1. SnGe [P63/mmc], at 6 GPa: PW91 (remark: doubtful: it includes the strain energy of another functional's geometry) ΔH relative to Pmma -32.02 meV per atom